Simulation summary

the reaction (CH3)2NNH2* → N(CH3)2* + NH2* on Ir(111) precovered with 1.9 (MeCp) per nm², 1.61 nm² cell
functional: harmonic transition-state theory on r²SCAN+rVV10//rev-vdW-DF2
remark: the same calculation in rev-vdW-DF2 missed its lab check on clean surfaces' barriers; may be too fast, as any rise to the separated fragments isn't counted
log10 of the forward rate constant in s⁻¹ (200 °C): 9.9
log10 of the forward rate constant in s⁻¹ (300 °C): 10.3
log10 of the forward rate constant in s⁻¹ (400 °C): 10.6

Si on Hf's site near the interface of monoclinic HfO2(001) on amorphous SiO2, in monoclinic HfO2, 1.3 Å from interface 1, at a 7-O coordinated site
functional: HSE06
remark: one site in one model
net spin moment (charge state -1): 1 μB
length of the Si atom's shortest bond, to O (charge state -1): 1.630 Å
intrinsic atomic orbital (IAO) charge of the Si atom (charge state -1): 1.31 e
largest Hirshfeld spin of one atom, on Si (charge state -1): 0.57 μB

amorphous In-Ga-Zn-O (In:Ga:Zn = 3:1:1), O atom (neighbours Ga at 1.86 Å (which has 4 O), In at 2.03 Å (4 O), Zn at 2.07 Å (4 O); 2.88 Å from the defect) at an O vacancy (charge +2; the missing O was bonded to 4 In; nearest metals In at 2.2 Å, In at 2.5 Å, In at 2.6 Å, In at 2.7 Å and In at 3.1 Å)
functional: r²SCAN ΔSCF
remark: not checked against measurements; a learned potential made the glass; without the cell's charged background, about 0.2 eV higher per unit of positive charge
core-level O 1s binding-energy shift (relative to its element's mean in the defect-free film): 0.73 eV

low-density amorphous InGaZnO4 (4.75 g/cm³), H atom (neighbours Ga at 1.57 Å (which has 3 O), In at 2.17 Å (5 O); nearest O at 2.54 and 2.72 Å) at an O vacancy with one H 3.6 Å away (charge 0; as H on metal; the missing O was bonded to 1 In, 2 Ga and 1 Zn; the metals nearest to the vacant site are Ga at 1.8 Å, Zn at 2.7 Å, Ga at 3.0 Å, Ga at 3.4 Å and Ga at 3.7 Å)
functional: LAK on r²SCAN geometries
remark: not checked against measurements; a learned potential made the glass; this form is never the stable one in HSE06
isotropic ¹H hyperfine coupling: 9.3 MHz
principal ¹H hyperfine value (smallest in size): 8.0 MHz
principal ¹H hyperfine value (middle in size): 8.3 MHz
principal ¹H hyperfine value (largest in size): 11.5 MHz